| Crystal | Symmetry | System | Functional | Remark | Result |
|---|---|---|---|---|---|
| TiAlN2 | I41/amd, tetragonal | diffusion of interstitial O, at rest O takes a site of N and pushes that atom out, in the fastest direction, within the (001) plane, under 1 bar of O2, as if the solution stayed dilute and no compound formed | r2SCAN + harmonic transition-state theory | not checked against measurements | log10 of the permeability in atoms/(m s) (100 °C) -21.9; log10 of the permeability in atoms/(m s) (400 °C) -4.5; log10 of the permeability in atoms/(m s) (800 °C) 3.7 |
| gaseous InMeI2 | - | name: diiodo(methyl)indium | PBE0-D3(BJ)//ωB97X-D3(BJ) | not checked against measurements | vertical ionization energy 8.97 eV; adiabatic ionization energy 8.67 eV; adiabatic electron affinity 1.75 eV |
| monoclinic HfO2 | P21/c, monoclinic | Au_Hf center, charge +2, spin 1/2, about C1 symmetry, nucleus: O with 4 Hf at 2.15 to 2.24 Å, 2.52 Å from the atom with the most spin | r2SCAN on HSE06 geometries | in a test radical the isotropic part was over 25% off the all-electron value | isotropic ¹⁷O hyperfine coupling a -7.13 MHz; axial ¹⁷O hyperfine coupling b (A∥ = a + 2b) -5.95 MHz |
| otherwise H-covered 4H-SiC(000-1) | - | reaction SiCl2(g) + CH3* → CH2(SiHCl2)* (insertion in a surface bond) at a surface C atom, a neighbouring C bears H, 0.98 nm² cell | HSE06-D3(BJ)//r2SCAN+rVV10 | not checked against measurements | adsorption energy before reaction (negative if bound) -0.47 eV; reaction energy (from the separated reactants to the product) -1.73 eV |
| β-Si3N4 | - | P_Si-P_Si associate, in its lowest form at each charge | HSE | the pair may not be bound; not checked against measurements | change in formation energy at a hydrostatic volume change of -1.5% (charge +2, Fermi level at the valence band top) -140 meV; change in formation energy at a hydrostatic volume change of +1.5% (charge +2, Fermi level at the valence band top) 135 meV; change in formation energy at -2% biaxial strain in the (001) plane (charge +2, Fermi level at the valence band top) -223 meV; change in formation energy at +2% biaxial strain in the (001) plane (charge +2, Fermi level at the valence band top) 209 meV; change in formation energy at -1% strain under uniaxial stress along [100] in the most favourable orientation (charge +2, Fermi level at the valence band top) -36 meV; change in formation energy at +1% strain under uniaxial stress along [100] in the most favourable orientation (charge +2, Fermi level at the valence band top) 25 meV |
| third transition state in the aqueous cleavage of the Si-N bond of Si(NHSiH3)2F-NHSiH3 (a cluster model of silicon nitride) by HF2⁻ with NH4⁺ | - | 3 further explicit waters, etchant at 1 mol/L, its parts already together, associative path; at this point: Si-N breaks | ωB97M-V/SMD//B3LYP-D4 | - | Si-N Wiberg bond order (bond to the leaving group) 0.13; intrinsic atomic orbital charge on the central Si 1.91 e; intrinsic atomic orbital charge on the leaving N -0.99 e |
| dehydrated amorphous SiO2 with strained, exposed Si sites and 1.4 free OH/nm² | - | surface O atom (bonded to Si, and to Si of the adsorbate; 0.8 Å below the adsorbate-free surface's top heavy atom) beside reacted SiH2I2 (split into HI2Si (on O) and H (on Si)), coverage 0.69 per nm² | HSE06 ΔSCF on r2SCAN+rVV10 geometries | its lab check passed, but had no case like this; one small patch, and a learned potential made the glass; the surface is metastable, as it has a lower form; other products may be lower | core-level O 1s binding energy (from the vacuum level of the adsorbate-free surface, calibrated to one measured line) 537.81 eV; core-level O 1s binding-energy shift (relative to the substrate's own line) -0.35 eV |
| B1-phase Al0.83Sc0.17N with Ga occupying 33.3% of cation sites | - | stress-free, one quasi-random Al24Ga16Sc8N48 cell | LDA | - | lattice constant a 4.152 Å |
| SiH2Cl2/monolayer WS2, freestanding | - | coverage 0.72 per nm², intact | rev-vdW-DF2//r2SCAN+rVV10 | not checked against measurements | adsorption energy (negative if bound) -0.32 eV |
| 2H-MoSe2 | - | In_Mo center | r2SCAN+rVV10 | this charge state isn't settled | Bader charge of the In atom (defect charge 0) 1.17 e; Bader charge of the In atom (defect charge -1) 1.18 e |
| Zr at the (10-11)[1-210] symmetric tilt grain boundary in hcp Ru | - | one solute atom per 0.66 nm² | RPBE | the same calculation in r2SCAN missed its lab check | segregation energy from a substitutional site in bulk Ru (negative if bound) (most stable site) -0.55 eV |
| polar Pca2₁ phase of Hf0.5Zr0.5O2 with 3.12 cat.% Sr and compensating vacancies on 1.56% of O sites | - | (001) film at +3% biaxial strain, one quasi-random Zr16Hf15SrO63 cell, single domain, axis 1 the long one and 3 along the polarization as counted from fluorite | r2SCAN+rVV10 | not checked against measurements | piezoelectric constant e33 -2.65 C/m²; piezoelectric constant e31 -4.37 C/m²; piezoelectric constant e32 -2.65 C/m²; piezoelectric constant e15 -0.82 C/m²; piezoelectric constant e24 0.20 C/m² |
| the aqueous equilibrium [Si(OH)4] + C6H6O2 ⇌ [Si(C6H5O2)(OH)3] + H2O | - | ligand, in any protonation state: catecholate | ωB97M-V/C-PCM//B3LYP-D4 with no outer waters | not checked against measurements, and ωB97M-V/SMD's mean absolute error on binding constants is 8.1 log units | log10 of the equilibrium constant at 25 °C -3.1 |
| Na adatom on a freestanding InSe monolayer | - | - | rev-vdW-DF2 | depends on the cell's size; not checked against measurements | binding energy of the free neutral atom to the sheet (positive if bound) 1.71 eV |
| gas-phase dissociative electron attachment e⁻ + Si(allyl)F3 → Si(allyl)F2⁻ (rearranged) + F | - | - | CCSD(T)//ωB97X-D3(BJ) | not checked against measurements | thermochemical threshold energy at 0 K 5.22 eV |
| the gas-phase reaction Ir(nacnac)3 → Ir(nacnac)2 + nacnac | - | nacnac: N,N'-dimethyl-2,4-pentanediiminato | r2SCAN-D4//PBE0-D3(BJ) | not checked against measurements | bond dissociation enthalpy at 298 K 324.6 kJ/mol |
| ion-pair production in the gas phase (e + NbO(OH)2 → NbO(OH)⁺ + OH⁻ + e) | - | - | CCSD(T)//ωB97X-D3(BJ) | not checked against measurements; some of this molecule's thresholds have a large triples correction | thermochemical threshold energy at 0 K 10.91 eV |
| electron-impact fragmentation of WCl4Br gas into the cation WCl4⁺ and the atomic anion Br⁻ | - | - | PBE0-D3(BJ)//ωB97X-D3(BJ) | not checked against measurements | thermochemical threshold energy at 0 K 7.01 eV |
| amorphous InGaZnO4 (cooled at 3 K/ps) | - | O atom (bonded to 2 In, 1 Ga and 1 Zn; 3.14 Å from the defect) at an O vacancy (charge +2; the missing O was bonded to 3 In; nearest metals In at 1.9 Å, In at 2.3 Å, In at 2.3 Å, Ga at 3.0 Å and Ga at 3.5 Å) | r²SCAN | not checked against measurements; a learned potential made the glass; without the cell's charged background, about 0.2 eV higher per unit of positive charge; with the core hole its sign may differ | initial-state O 1s binding-energy shift (relative to its element's mean in the defect-free film) 0.42 eV; initial-state O 1s binding-energy shift (relative to the same atom without the defect) 0.20 eV |
| an intermediate of the gas-phase ligand exchange TiF4 + Al(N(CH3)2)3 → Ti(N(CH3)2)F3 + Al(N(CH3)2)2F | - | singlet, with both the old and the new bonds | r2SCAN-D4//ωB97X-D3(BJ) | not checked against measurements | enthalpy at 298 K relative to the separated reactants -173.4 kJ/mol |
| the gas-phase dissociative electron attachment e⁻ + IrI(CO)3 → Ir(CO)3 + I⁻ | - | - | ωB97M-V//ωB97X-D3(BJ) | not checked against measurements | thermochemical threshold energy at 0 K 0.04 eV |
| polar orthorhombic ZrO2 with Ce substituting for 3.12% of the cations | - | stress-free, one quasi-random Zr31CeO64 cell, uniform polarization reversal through the tetragonal structure | r²SCAN | not checked against measurements | switching barrier 35.7 meV per formula unit; energy of the reversed state relative to the start, with the dopants left in place -0.1 meV per formula unit; spontaneous polarization (half the charge switched along c) 50.3 μC/cm² |
| polar Pca2₁ phase of HfO2 with 3.12 cat.% Sr and compensating vacancies on 1.56% of O sites | - | (001) film at +3% biaxial strain, one quasi-random Hf31SrO63 cell, uniform polarization reversal with oxygen crossing the cation planes, through Pbcm | r2SCAN+rVV10 | not checked against measurements | switching barrier 169.2 meV per formula unit; energy of the reversed state relative to the start, with the dopants left in place 0.0 meV per formula unit; spontaneous polarization (half the charge switched along c) 72.4 μC/cm² |
| aqueous-phase Si–F bond scission by water, assisted by HF, in a Si(OSiH3)(OH)2–F cluster representing fluorinated SiO2 | - | 3 further explicit waters, etchant at 1 mol/L, an alternative to the lowest path found, associative path | DLPNO-CCSD(T)/CBS//B3LYP-D4 plus ωB97M-V/SMD solvation | this method missed its lab check | Gibbs energy barrier at 25 °C (largest rise from the reactants or any minimum reached first) 96.2 kJ/mol |
| substrate-free film of 6 cation layers cut parallel to (0001) from a wurtzite-type AlN crystal (P63mc) | - | 2×2 cell, with 4 × (Cl⁻ added on the positive face and H⁺ added on the negative face) per 33 Å² cell | r2SCAN+rVV10 | not checked against measurements | change from the bulk in the spacing between cation layers 1 and 2 (counted from the polarization's positive face) 3.7 %; change from the bulk in the spacing between cation layers 2 and 3 (counted from the polarization's positive face) 1.4 %; change from the bulk in the spacing between cation layers 3 and 4 (counted from the polarization's positive face) 1.4 %; change from the bulk in the spacing between cation layers 4 and 5 (counted from the polarization's positive face) 1.4 %; change from the bulk in the spacing between cation layers 5 and 6 (counted from the polarization's positive face) 1.7 % |
| polar Pca2₁ phase of Hf0.5Zr0.5O2 with 6.25 cat.% Gd and compensating vacancies on 1.56% of O sites | - | (001) film at +3% biaxial strain, one quasi-random Hf15Zr15Gd2O63 cell | r2SCAN+rVV10 | - | volume per cation site 35.42 Å³; mean polar displacement of the anions from their fluorite sites 0.231 Å; mean in-plane stress (positive if tensile) 10.7 GPa |
| fcc Cu(111) / D023 Al3Zr(114) junction | - | listed from the bottom up, matched at 22:2 surface cells, strained by up to 2.1%, each crystal's close-packed rows turned from the last one's by 7° | PBEsol + Landauer transport | the same calculation in r2SCAN missed its lab check on sharp joins of pure metals; an idealized interface | specific resistance 1.70 fΩ m²; mean electron reflection probability (incident from the lower Cu) 74.2 %; mean electron reflection probability (incident from the upper Al3Zr) 23.8 %; Landauer conductance per area 0.2886 ×10¹⁵ S/m² |
| perovskite polymorph of CaHfO3 | - | (110) film at +2% biaxial strain, space group Pnma | r2SCAN+rVV10 | not checked against measurements | mean bond length of Ca 2.457 Å; shortest bond of Ca 2.331 Å; effective coordination number of Ca 6.4; largest displacement of Ca from its ideal site 0.31 Å; mean bond length of Hf 2.087 Å; shortest bond of Hf 2.073 Å |
| tetragonal (P42/nmc) ZrO2 with Ga on 12.5% of the cation sites and Nb on 12.5% of the cation sites | - | stress-free, one quasi-random Zr24Ga4Nb4O64 cell | r²SCAN | the same calculation in r2SCAN+rVV10 missed its lab check; the tetragonal cell is distorted, and is tetragonal only on average | energy relative to the monoclinic phase 22.9 meV per formula unit |
| surface reaction TiNCl3(ads) → TiCl3(ads) + N(ads) on TiN(100) with mixed N/Ti termination | - | - | optB88-vdW//rev-vdW-DF2 | this method puts whole depositions too far uphill | reaction energy (each species adsorbed separately) 2.57 eV |
| amorphous SiOₓ with x = 1.5 (modelled as Si44O66) | - | one H2 molecule | PBE0-D3(BJ) on r2SCAN+rVV10 geometries | not checked against measurements; the glass is a bond-switching model | solution energy at the lowest site (from the free gas, negative if bound, median over 5 cells) -0.16 eV |
| net ALD reaction RuF5(g) + 9/2 SiHCl3(g) → RuSi(s) + 9/2 HCl(g) + 5/4 SiF4(g) + 9/4 SiCl4(g) | - | - | optB88-vdW//rev-vdW-DF2 | this method missed its lab check, putting depositions too far uphill | electronic reaction energy -7.96 eV; reaction free energy with each gas at 1 bar (200 °C) -9.08 eV; reaction free energy with each gas at 1 bar (300 °C) -9.30 eV; reaction free energy with each gas at 1 bar (400 °C) -9.52 eV |